Simulation summary

1. BeAl₂SiN₄ (Pc): r²SCAN+rVV10 magnetization M 0.0 Bohr magnetons per atom
2. alpha-silver gallate (R-3m): HSE06 (remark: or more) HSE06 minimum direct CB1–CB2 splitting near the CBM 3 eV
3. D019 MoRh₃ (P6₃/mmc): phonons alone in r²SCAN, at 300 K r2SCAN electron mean free path at 300 K, including any spin-orbit correction 6.2 nm, phonon contribution to the electrical resistivity at 300 K 19.68 μΩ·cm
4. Ti(SeO₃)₂ (P2₁/c): HSE06 calculated smallest valence-to-conduction band separation at the same k-point 4.38 eV, calculated band gap in the presence of spin-orbit coupling 4.30 eV